First-principles data

HSE06 hybrid DFT gives a Zr_Mg center in cubic MgZn3Se4 (space group P-43m) (ordered alloy) a photoluminescence linewidth at 300 K for recombination of a valence-band hole with the defect in charge state +1 of 0.32 eV.
PBEsol on HSE06 geometries predicts that In on Hf's site (charge -1; 0.6 Å into the amorphous HfO2 from the interface; nearest its centre are In at 0.0 Å, O at 2.0 Å and O at 2.0 Å) in a stack of amorphous HfO2 on amorphous InGaZn4O7 (remark: atoms' shifts narrowly missed their lab check; one small model of the interface) has an initial-state O 1s core-level shift (CLS) in binding energy due to the defect for a single atom at 2.0 Å from its centre (lower in value of 2 inequivalent sites there) of -0.26 eV, a defect-induced O 1s core-level binding energy shift (initial-state approximation, single atom at 2.0 Å from the defect centre, higher-valued of 2 groups there) of -0.15 eV, an initial-state O 1s core-level shift (CLS) in binding energy due to the defect for a single atom at 2.1 Å from its centre (lower in value of 2 inequivalent sites there) of -0.37 eV, a defect-induced O 1s core-level binding energy shift (initial-state approximation, single atom at 2.1 Å from the defect centre, higher-valued of 2 groups there) of -0.30 eV, an initial-state O 1s XPS shift produced by the defect at a single atomic site 2.3 Å from its center of -0.28 eV and an initial-state Zn 2p core-level shift (CLS) in binding energy due to the defect for a single atom at 3.1 Å from its centre (lower in value of 2 inequivalent sites there) of -0.32 eV.
RPBE on r²SCAN geometries predicts that Fe dissolved in hexagonal titanium (space group P63/mmc) (remark: the same calculation in r2SCAN missed its lab check on differences between solutes; this route is in doubt) has a Q_vac (equilibrium, from the most stable site) of 2.65 eV.
PBE0-D3(BJ)/SMD//B3LYP-D4 with 12 explicit outer waters gives the aqueous half-reaction [TiF2(OH)3(H2O)]⁻ + H⁺ + e⁻ → [TiF2(OH)2(H2O)2]⁻ (remark: the method's mean absolute error on like measurements is 0.19 V) an E° vs SHE of -0.19 V.
G0W0@ωB97X-D3(BJ)//ωB97X-D3(BJ) predicts that gaseous CoCp(PF3) (name: (cyclopentadienyl)(trifluorophosphine)cobalt) (remark: not checked against measurements) has a vertical ionization energy from occupied level 25 (counted from the HOMO, degenerate levels as one) of 18.1 eV, a vertical ionization energy from occupied level 26 (counted from the HOMO, degenerate levels as one) of 18.3 eV, a vertical ionization energy from occupied level 27 (counted from the HOMO, degenerate levels as one) of 19.3 eV, a vertical ionization energy from occupied level 28 (counted from the HOMO, degenerate levels as one) of 22.4 eV, a vertical ionization energy from occupied level 29 (counted from the HOMO, degenerate levels as one) of 22.5 eV and a vertical ionization energy from occupied level 30 (counted from the HOMO, degenerate levels as one) of 27.0 eV.
RPBE on rescaled r²SCAN geometries gives a freestanding 0.43-nm-diameter nanowire oriented along the [0001] direction of hexagonal tungsten carbide (space group P-6m2) (longitudinal transport at 300 K, one 4-atom W2C2 unit per period) (remark: not checked against measurements; partly reconstructed from the ideal cut; a lower magnetic state may have been missed; another spin state competes) a ballistic electrical conductance for a chemical potential shift of -0.2 eV of 3.33 G₀, a ballistic electrical conductance for a chemical potential shift of -0.1 eV of 3.04 G₀, a ballistic electrical conductance for a chemical potential shift of +0.1 eV of 3.42 G₀ and a ballistic electrical conductance for a chemical potential shift of +0.2 eV of 3.58 G₀.
rev-vdW-DF2 gives SiH2Cl2 adsorbed on Si-terminated CoSi2(111) precovered with 2.7 Me-amd per nm² (1.49 nm² cell, Me-amd: N,N'-dimethylacetamidinate) (remark: this method missed its lab check on clean surfaces; the layer has a lower arrangement that the search missed) an adsorption energy, with more negative values meaning stronger binding of -0.76 eV.
HISS gives the Pt_Si–Ge_Si complex in silicon (net magnetization 0 μB (q = 0), 1 μB (q = -1)) (remark: the spin is unsure; the pair isn't bound at some charges) a mass-weighted structural difference ΔQ = (Σ mi ΔR_i²)^½ between charge states 0 and -1 of 3.12 amu^½ Å and a largest shift in atomic position between the relaxed 0 and -1 charge states of 0.19 Å.